DFT results

We ran DFT (r2SCAN) on Ag₂B₂SeTe₃ (space group C2, #5) (+3% biaxial strain in the (001) plane, other dimensions held) and found that its static dielectric constant is 12.2.